Calculated properties

AM05 gives a (10-10) slab of RbFeMo2O8 (rubidium iron molybdate) (space group P-3, #147) (t_film = 14.8 Å) (remark: not the ground state) an E_vac − E_VBM of 5.02 eV.
r2SCAN+rVV10 gives the neutral hydrogen interstitial in VCo8 (space group I4/mmm, #139) (vanadium-rich, 27 atoms/cell) (remark: doubtful) an E_form of 0.23 eV.
r2SCAN+SOC predicts that Sc5CCl8 (space group C2/m) has a D(E) averaged from about 0.4 eV below to about 0.4 eV above EF of 0.339 states/eV per atom.
PBEsol predicts that a neutral vacant platinum site (next to 5 Pt, 4 Sc and 3 Si) in Sc3Pt7Si4 (space group P-1, #2) (calculated in a cell of 28 atoms) has a D(E) averaged from about 0.4 eV below to about 0.4 eV above EF of 0.475 states/eV per atom.
PBEsol gives Cu substituting for Ni (site 2 of 2) in La4Ni3O8 (space group I4/mmm) (1 in 6) a D(E) averaged from about 0.4 eV below to about 0.4 eV above EF of 0.262 states/eV per atom, a degree of spin polarisation around EF of -7.95 %, a total magnetization of the cell of 0.832 μB and a maximum spin magnetic moment on a single atom of 0.355 μB.
PBEsol predicts that TbVO4 (terbium vanadate) (space group I41/amd, #141) (remark: doubtful: the gap is so narrow that the bands may be crossed or inverted) has a calculated Eg of 0.04 eV.
r2SCAN+D3(BJ)-ATM gives neutral interstitial calcium in BaCaZnS3 (space group Cmcm, #63) (calculated in a cell of 36 atoms) a calculated max. energy gap near EF of 2.433 eV and a calculated energy of the lowest unoccupied state relative to the highest occupied state of 0.000 eV.
LDA predicts that a sheet of GeI2 (space group R-3m) (3 layers) has an electron affinity χ of 4.10 eV.